Compound & Space group & Case & Method & Remark & Result \\
\hline
ZnRhRuTi & P4mm & - & PET-MAD-S 1.6 (machine-learned potential) & without LO-TO splitting & maximum zone-center phonon frequency (no LO-TO splitting) 300 1/cm \\
ZnGaNO & Pca21 & Se substituting for N, 1 in 8 & DFT (PBEsol) & doubtful & substitution energy 1.96 eV \\
PtSn2VS8 & Cm & isolated sheet, 2-layer & DFT-LDA & - & total magnetic moment per atom 0.08 μB per atom \\
Ga7AlN6P2 & Cm & neutral Al-on-Ga antisite (site 6 of 7), 32-atom cell, from the pure elements & MS0 & doubtful: it includes the strain energy of another functional's geometry & ΔEf -1.40 eV \\
Y2NBi & P4/nmm & (100) surface, 11.3 Å film & r2SCAN meta-GGA & - & surface energy 1.11 J/m² \\
ordered Mg0.2Cd0.4Hg0.4S(100) surface & Imm2 & thickness t = 8.2 Å & HSEsol & - & conduction band minimum below the vacuum level 4.36 eV \\
PtMnBaO6(11-20) surface & P312 & thickness t = 7.7 Å & r²SCAN+rVV10 & - & total magnetic moment per atom 0.26 μB per atom \\
K2LaRuO6 & Fm-3m & neutral K vacancy, 30-atom cell, from the pure elements & MS-PBEl & doubtful: it includes the strain energy of another functional's geometry & ΔEf 3.49 eV \\
Sn2NiPd(10-10) surface & P-3m1 & thickness t = 13.9 Å & BEEF-vdW & - & electronic density of states near the Fermi level (within about 0.2 eV) 0.537 states/eV per atom \\
ilmenite TiCoO3(0001) surface & - & thickness t = 18.4 Å & DFT (PBEsol) & - & vacuum work function 4.81 eV \\
KH3O2 & P2_1/c & neutral H vacancy (site 1 of 3), periodic cell with 24 atoms & DFT-LDA & - & net spin magnetic moment per cell 1 μB; largest single-site spin moment (m_max) 0.576 μB \\
Ti4AuGa3 & P4/mmm & - & r2SCAN meta-GGA & - & electronic density of states near the Fermi level (within about 0.4 eV) 0.741 states/eV per atom \\
Al2SiSe & I-42d & (110) surface, 8.0 Å film & DFT-LDA & - & VBM depth below vacuum 5.26 eV \\
Ti4N5 & I4/m & (100) surface, 9.9 Å film & r2SCAN meta-GGA & - & vacuum work function 3.30 eV \\
V2Sc(100) surface & I4/mmm & thickness t = 7.9 Å & HSE06 hybrid DFT & - & vacuum work function 3.21 eV \\
SnRuLa3(010) surface & P2_1/m & thickness t = 7.2 Å & HSE06 hybrid DFT & - & calculated electronic band gap 0.00 eV \\